{"formula": "Ag2BeCl4", "sg": "R-3", "xc": "r2SCAN", "density [g/cm³]": 3.35, "cohesive energy [eV/atom]": 3.14}
{"formula": "CaYCuBr6", "sg": "C2", "xc": "r2SCAN+rVV10", "density [g/cm³]": 4.04, "energy above competing phases [meV/atom]": 44, "cohesive energy [eV/atom]": 3.92}
{"formula": "CsPt4Ga4", "sg": "I4/m", "xc": "r2SCAN+rVV10", "density [g/cm³]": 10.82, "cohesive energy [eV/atom]": 4.68, "states at Fermi level [per eV per atom]": 0.366}
{"formula": "ScAu4", "sg": "I4/m", "xc": "r2SCAN+rVV10", "density [g/cm³]": 15.87, "energy above competing phases [meV/atom]": -39, "cohesive energy [eV/atom]": 4.48, "states at Fermi level [per eV per atom]": 0.28}